Simulation summary

Formula; System; Functional; Remark; Reaction energy ΔE for taking up the ligand [eV]
α-AlF3(11-20); reaction Al* + F* + H2(g) → AlH* + HF(g) at a top Al atom (originally bonded to 5 F), 1.39 nm² cell; r2SCAN+rVV10; not checked against measurements; 1.78
bare amorphous Al2O3 surface; reaction Al(HCOO)2* + HCOOH(g) → Al(HCOO)3* + H* (on O) at a top Al atom (originally bonded to 3 O), 1.11 nm² cell; rev-vdW-DF2//r2SCAN+rVV10; "not checked against measurements; one patch of a glass that a learned potential made"; -1.27
chlorinated monoclinic HfO2(-111), with 9.2 Cl per nm²; reaction HfI* + Cl* + HI(g) → HfI2* + HCl(g) at a top Hf atom (originally bonded to 4 O and 3 Cl), 1.31 nm² cell; ωB97M-V//r2SCAN+rVV10; "not checked against measurements; includes the strain of a crowded layer; may include a rearrangement of the surface"; 0.18